According to r2SCAN+U, F6 Mg1 Mo1 (R-3) (remark: without LO-TO splitting) has a highest optical phonon frequency at Γ of 647 1/cm.